Simulation summary

Within DFT-HSE06, a Mn_Ge center in diamond-cubic Ge (Fd-3m, cubic) (at the measured lattice, charge -1, spin 2, about Cs symmetry, nucleus: Ge with 4 Ge at 2.43 to 2.46 Å, 4.02 Å from the atom with the most spin, mean of 2 alike) (remark: the isotropic part lacks core polarization) is found to have an a_iso(⁷³Ge) of -3.18 MHz and a b(⁷³Ge) (hyperfine tensor with A∥ = a + 2b) of -0.12 MHz.
Within PBEsol on HSE06 geometries, the (V_Ge + V_O) complex in α-quartz GeO2 (charge +1, spin 1/2, about C1 symmetry, nucleus: Ge with 4 O at 1.74 to 1.75 Å, 4.42 Å from the atom with the most spin) (remark: the isotropic part lacks core polarization) is found to have an a_iso(⁷³Ge) of 1.39 MHz and a b(⁷³Ge) (hyperfine tensor with A∥ = a + 2b) of 0.00 MHz.